Calculated properties

crystal  symmetry  case  method  remark  γ_surf [J/m2]
tetragonal GaAg2CaS4  #121  (100) face, film thickness 16.9 Å  DFT-PBEsol  -  0.42
BaLaTe2  R-3m  (11-20) surface, 11.6 Å film  DFT (r2SCAN)  -  0.64
trigonal Cs3ClBr2  #164  (10-10) face, film thickness 8.7 Å  vdW-DF3-opt2  doubtful: it includes the strain energy of another functional's geometry  0.31
trigonal ZrHf2C2N  #156  (11-20) face, film thickness 8.1 Å  MACE-MPA-0 (machine-learned potential)  -  3.03
rhombohedral SnNiSb  #166  (0001) face, film thickness 14.1 Å  DFT (r2SCAN)  -  0.40
tetragonal CuIr8  #139  (100) face, film thickness 16.2 Å  DFT-PBEsol  -  3.29
trigonal Pd2Co3Fe  #156  (11-20) face, film thickness 3.9 Å  DFT-PBEsol  -  2.29
tetragonal InAu2Ni  #139  (100) face, film thickness 6.1 Å  DFT (r2SCAN)  -  1.06
orthorhombic W2TaHfSi2  #42  (110) face, film thickness 4.4 Å  PET-OMAD-S (machine-learned potential)  -  2.41
rhombohedral CrTa12  #166  (10-11) face, film thickness 9.2 Å  PET-MAD-S 1.6 (machine-learned potential)  -  2.69
tetragonal Ga3RhLa  #107  (100) face, film thickness 6.4 Å  hybrid DFT (HSE06)  doubtful: it includes the strain energy of another functional's geometry  1.22
Ge3Se2Te  P21/m  (010) surface, 10.1 Å film  vdW-DF2  doubtful: it includes the strain energy of another functional's geometry  0.21